Within TASK, a germanium vacancy (V_Ge) near the interface of SiO2 with (110)-oriented Si0.75Ge0.25 biaxially strained to match silicon (6.5 Å into the Si0.75Ge0.25 from interface 2, at a site bonded to 1 Ge + 3 Si) (remark: one site in one model; shallow levels aren't counted; includes a wider rearrangement of the stack) is found to have a lowest-energy charge state with the Fermi level at the Si0.75Ge0.25 valence band edge of 0.00 e and a charge state with the lowest formation energy for E_F at the CBM of Si0.75Ge0.25 of -2 e.